## gaseous LiC10H28NOSi2 in the saturated vapor over solid Li2(hmds)2(C4H10O)2 (C4H10O has SMILES CCOCC), molecular crystal, space group P-4n2, 2 formula units per primitive cell
r²SCAN+rVV10//rev-vdW-DF2 results
remark: the same calculation in rev-vdW-DF2 missed its lab check on differences between like compounds; melting and decomposition are ignored; a very soft mode may overstate the entropy and pressure
mole fraction (at the temperature where the vapor pressure is 1 Torr): 0.72

## gaseous AlC6H20PSi2 in the saturated vapor over solid Al3(C6H18PSi2)3H6 (C6H18PSi2 has SMILES C[Si](C)(C)[P-][Si](C)(C)C), molecular crystal, space group P63
r²SCAN+rVV10//rev-vdW-DF2 results
remark: the same calculation in rev-vdW-DF2 missed its lab check on differences between like compounds; melting and decomposition are ignored
mole fraction (at the temperature where the vapor pressure is 1 Torr): 0.00010

## gaseous AlC12H26NO3 in the saturated vapor over solid Al2(C11H23NO3)2(Me)2 (C11H23NO3 has SMILES COCCN(CC(C)(C)[O-])CC(C)(C)[O-]), molecular crystal in the P1̄ structure, primitive cell of 1 formula unit
r²SCAN-D4//rev-vdW-DF2 results
remark: the same calculation in rev-vdW-DF2 missed its lab check on differences between like compounds; melting and decomposition are ignored; this method overstates metal-organics' vapor pressures, on average over tenfold
mole fraction (at the temperature where the vapor pressure is 1 Torr): 0.00049

## gaseous AlC8H22N3 in the saturated vapor over solid Al2(NHtBu)2(NMe2)4, molecular crystal, space group P21/c, Z = 2 in the primitive cell
r²SCAN-D4//rev-vdW-DF2 results
remark: the same calculation in rev-vdW-DF2 missed its lab check on differences between like compounds; melting and decomposition are ignored; this method overstates metal-organics' vapor pressures, on average over tenfold
mole fraction (at the temperature where the vapor pressure is 1 Torr): 2.2e-09